The reaction Si-N + CH3OH → Si-OCH3 + H-N of one molecule with one Si-N bond in amorphous SiOCN with 11 at.% H (Si40O40N18C10H14 model) (lowest located in a site search for this bond type) was studied in PBE0-D3(BJ) on r2SCAN+rVV10 geometries (remark: barely checked against measurements; the glass is a bond-switching model; probably about 0.2 eV too low, to judge by coupled cluster on molecules; the attacked bond doesn't fully break), where its transition-state energy relative to the gas-phase molecule and pristine glass equals 0.12 eV.
Gold substituting for hafnium in ordered Hf0.5Zr0.5O2 (Pc, #7) (polar orthorhombic phase, Hf and Zr in alternate (001) planes, charge 0, spin 1/2, about C1 symmetry, nucleus: Au with 5 O at 2.00 to 2.20 Å, part of the defect, 2.2 Å from the atom with the most spin) was studied in PBEsol on HSE06 geometries (remark: transition-metal guests' couplings missed their lab check; the orbital term is left out, and may be large), where its isotropic hyperfine parameter a for ¹⁹⁷Au equals 68.8 MHz and its gold-197 anisotropic hf parameter b (A∥ = a + 2b) equals 15.0 MHz.
H loss from Mo(N(CH3)2)4* to give Mo(CH3NCH2)(N(CH3)2)3* and H* on Mo(321) in the presence of 5.4 Si adatoms per nm² (surface cell area 1.67 nm²) was studied in harmonic transition-state theory on rev-vdW-DF2 (remark: this method missed its lab check on clean surfaces' barriers; may be too fast, as any rise to the separated fragments isn't counted), where its lg(k_fwd/s⁻¹) at 200 °C equals 8.1, its lg(k_fwd/s⁻¹) at 300 °C equals 9.0, its lg(k_fwd/s⁻¹) at 400 °C equals 9.7 and its log10 of the reaction probability per gas-surface collision at 300 °C equals 0.0.
Within r2SCAN + T-matrix and Boltzmann transport, calcium substituting for carbon in zincblende SiC (charge state +2, off-center Ca, free-carrier scattering neglected, defect concentration 1×10²⁰ cm⁻³) (remark: this method missed its lab check on dopants that give free carriers; the defect's scattering is probably a little low; may not be converged in the phonon mesh) is found to have a κ_lat at 300 K with the defect modeled as a pure force-constant perturbation of 205 W m⁻¹ K⁻¹.
An O atom (bonded to 2 In and 2 Zn; 3.41 Å from the defect) at an O vacancy holding one H (charge -1; as H on metal; the missing O was bonded to 1 In and 2 Zn; nearest metals Zn at 1.7 Å, Zn at 1.9 Å, In at 2.1 Å, Zn at 3.3 Å and Zn at 3.5 Å) in amorphous indium-zinc oxide (1:1 In:Zn) was studied in r2SCAN (remark: not checked against measurements; a learned potential made the glass; it may ionize in a larger cell; metals trap two of the electrons, and in HSE06 such forms are almost never as stable as charge +1; without the cell's charged background, about 0.2 eV higher per unit of positive charge; with the core hole its sign may differ), where its initial-state chemical shift of the O 1s binding energy from its mean in the defect-free film equals 0.07 eV and its initial-state contribution to the O 1s binding energy shift, referenced to the same atom with no defect present equals -0.06 eV.
The hydrogen interstitial in 2H-MoS2 (overall spin moment 0 μB when the defect charge is +1, 1 μB when it is 0) was studied in HISS (remark: one vibration describes it poorly; such barriers missed their lab check, and real ones can be far lower), where its classical barrier for hole capture at charge state 0 (configuration-coordinate diagram) equals 0.04 eV.
SiH2F* → SiHF* + H* on the Ni/Si-terminated NiSi(010) surface (lattice parameters b < a < c) was studied in rev-vdW-DF2 (remark: the saddle has no imaginary mode on a rigid slab; the barrier may be too low, as DFT didn't follow the whole path), where its Si-H bond length in the transition state (breaking bond) equals 2.86 Å, its net adsorbate charge at the transition state from Bader analysis equals -0.78 e and its ZPE(TS) − ZPE(reactant state) equals 0.02 eV.
Within HSE06-D3(BJ)//r2SCAN+rVV10, the etch step (*N)(*O)2SiF + HF(g) → (*O)2SiF2 + *NH (HF breaking the Si-N back bond) on amorphous Si2N2O with 1.7 NH2, 3.4 OH and 3.4 NH per nm² (at the Si that starts bonded to F at 1.59, O at 1.62, O at 1.62 and N at 1.70 Å, whose 1.70 Å bond breaks, 1.18 nm² cell) (remark: its edge-sharing tetrahedra may be unusually reactive; one patch of a glass that a learned potential made; one site of one small amorphous model; the surface is metastable, as it has a lower form) is found to have a calculated thin-slab band gap including surface states with the products adsorbed of 5.28 eV.
Within r2SCAN, C on Si's site next to a vacancy of N in β-Si3N4 (P63/m) (on the N site with 3 Si neighbours at a mean 1.73 Å, net spin 1 μB at charge +2 and 0 μB at charge +1) (remark: one charge is never the lowest (negative U); one charge would lose its carrier to a band; from an extrapolated curve; such values missed their lab check) is found to have an energy released on relaxing charge state +2 from the equilibrium geometry of charge state +1 to its own of 1.30 eV and an electron–phonon coupling strength (Huang–Rhys factor) in charge state +2, from the geometry of charge state +1 of 34.
Within HISS, Li on Al's site in wurtzite AlN (P63mc) (net spin 2 μB at charge 0 and 1 μB at charge -1) is found to have a mass-weighted lattice relaxation ΔQ between the 0 and -1 charge states of 1.31 amu^½ Å and a maximum atomic displacement between charge states 0 and -1 of 0.15 Å.
An O atom (bonded to 3 Ga; 2.90 Å from the defect) at an O vacancy (charge +2; the missing O was bonded to 1 In and 2 Ga; nearest metals Ga at 2.5 Å, In at 2.7 Å, In at 3.4 Å, Ga at 3.6 Å and Ga at 3.7 Å) in amorphous indium-gallium oxide (1:5 In:Ga) was studied in r2SCAN (remark: such values missed their lab check; a learned potential made the glass; includes a lasting rearrangement of the glass), where its ¹⁷O quadrupole coupling constant (C_Q) equals 4.45 MHz and its electric-field-gradient (EFG) asymmetry η equals 0.40.
A Zn atom (neighbours O at 1.89, 1.90 and 1.91 Å; nearest metal Ga at 2.88 Å; 2.32 Å from the defect) at an O vacancy (charge +2; the missing O was bonded to 1 Ga and 3 Zn; nearest metals Zn at 2.3 Å, Zn at 2.4 Å, Zn at 2.5 Å, Ga at 3.1 Å and Zn at 3.4 Å) in amorphous gallium-zinc oxide (1:5 Ga:Zn) was studied in LAK ΔSCF on r2SCAN geometries (remark: not checked against measurements; a learned potential made the glass; includes a lasting rearrangement of the glass; without the cell's charged background, about 0.2 eV higher per unit of positive charge), where its Zn 2p XPS binding energy shift vs. the mean over Zn atoms in the defect-free film equals 1.01 eV.
Se on O's site in α-TeO2 (P41212) was studied in r2SCAN with HSE06 band edges (remark: a further charge may be stable), where its most positive stable charge state equals 4 e and its lowest stable charge state q equals -2 e.
Within r2SCAN, an extra Co atom in amorphous ZrSiO4 (charge +2, Fermi level at mid-gap, mean over cells' lowest sites) (remark: not checked against measurements; a learned potential made the glass) is found to have a heat of solution relative to bulk Co of 0.13 eV and an E_sol vs. isolated Co atom of -4.50 eV.
diffusion of the pair of substitutional Mg and a vacancy on Al sites in bulk L12 Al3Sc was studied in RPBE (remark: not checked against measurements), where its energy barrier for migration equals 0.95 eV.
an added Co atom in a-SrTiO3 (averaged over cells with only the lowest-energy site of each counted) was studied in DD-PBE0 on r2SCAN geometries (remark: not checked against measurements; a learned potential made the glass), where its (+3/+2) level relative to the valence band maximum equals 1.59 eV, its (+2/+1) level relative to the valence band maximum equals 4.01 eV and its (+1/0) level relative to the valence band maximum equals 4.78 eV.
A C atom (bonded to H, 2 C and Ru; one of 8 alike) of intact adsorbed RuCp2 on bare monoclinic-phase HfO2 (001) substrate (coverage = 0.95/nm2) was studied in r2SCAN+rVV10 (remark: the surface is metastable, as it has a lower form; a bond of the surface opens), where its internuclear distance of the carbon-hydrogen bond equals 1.08 Å, its C–C bond length equals 1.43 Å, its internuclear distance of the carbon-ruthenium bond equals 2.17 Å and its height z (z = 0 at the top heavy atom of the adsorbate-free surface) equals 5.6 Å.
Rhenium substituting for aluminum in ordered Ga0.125Al0.875N (Cm, #8) (ordered alloy, Wyckoff position 4b, coordinated by 4 N at an average distance of 1.89 Å) was studied in G0W0@r2SCAN + r2SCAN relaxation energies (remark: spin-orbit coupling matters here, and is left out; less sure for a partly filled d or f shell; a charge may not be stable; an unsure finite-size correction; the host's gap may be too narrow; not converged with the cell's size; not checked against measurements), where its (+4/+3) level relative to the valence band maximum equals 0.23 eV.
gas-phase ligand exchange between WH3(O)F and BH3 to form WH4(O) and BH2F was studied in collision-limit rate theory on r2SCAN-D4//ωB97X-D3(BJ) (remark: not checked against measurements; no saddle was found, and the real rate may be far lower), where its upper bound on log10(k_∞/cm³ molecule⁻¹ s⁻¹) at 100 °C equals -16.0, its upper bound on log10(k_∞/cm³ molecule⁻¹ s⁻¹) at 200 °C equals -14.4, its upper bound on log10(k_∞/cm³ molecule⁻¹ s⁻¹) at 300 °C equals -13.3 and its upper bound on log10(k_∞/cm³ molecule⁻¹ s⁻¹) at 400 °C equals -12.6.
Within harmonic transition-state theory on r2SCAN+rVV10//rev-vdW-DF2, the surface dissociation step C2H6* + * → C2H5* + H* on Al/Ru-terminated RuAl(110) (remark: the same calculation in rev-vdW-DF2 missed its lab check on barriers; the slab's lower magnetic state isn't used) is found to have a lg(k_fwd/s⁻¹) at 200 °C of 6.9, a lg(k_fwd/s⁻¹) at 300 °C of 8.0, a lg(k_fwd/s⁻¹) at 400 °C of 8.7, a log10(k_rev/s⁻¹) at 300 °C, per site at unit coverages of 4.6 and a log10 of the reaction probability per gas-surface collision at 300 °C of -2.9.
An O atom (bonded to 2 Ga and 1 Zn; to 2 Ga without the defect; 2.78 Å from the defect) at an O vacancy holding two H (charge 0; as two H on metals; the missing O was bonded to 2 Ga and 1 Zn; nearest metals Ga at 2.0 Å, Zn at 2.0 Å, Ga at 2.3 Å, Ga at 3.2 Å and Ga at 3.2 Å) in amorphous gallium-zinc oxide (2:1 Ga:Zn) was studied in r2SCAN (remark: not checked against measurements; a learned potential made the glass; with the core hole its sign may differ), where its initial-state chemical shift of the O 1s binding energy from its mean in the defect-free film equals 0.20 eV and its initial-state contribution to the O 1s binding energy shift, referenced to the same atom with no defect present equals 0.85 eV.
Within rev-vdW-DF2, the band of the bend of OH bonded to Si (mixed with the Si-O stretch of OH bonded to Si; motion of the slab's own bonds; one mode per cell) at the reacting site before the step O-H* + Ir(EtCp)(cod) → O-Ir(cod)* + EtCpH (cod = 1,5-cyclooctadiene) on α-cristobalite SiO2(101) with 4.9 single silanols per nm² (1.6 nm² cell) (remark: not checked against measurements) is found to have an IR band intensity per simulation cell (electric field along the surface normal) of 11 km/mol.
Within r2SCAN, dissolved In in TiSi (Pnma, #62) (chemical potentials bounded by the elemental phases or spontaneous vacancy formation, competing compounds not considered) (remark: not checked against measurements) is found to have a Q_int (equilibrium, Ti-rich, from the most stable site) of 7.44 eV and a Q_int (equilibrium, Si-rich, from the most stable site) of 5.83 eV.
a single Mn adatom at an A step (with a square microfacet) of Re(0001) was studied in r2SCAN+rVV10 (remark: this method missed its lab check on metal adatoms; functionals disagree on its spin), where its E_ad at the lower side of the step edge (isolated-atom reference, negative = stable) equals -4.172 eV.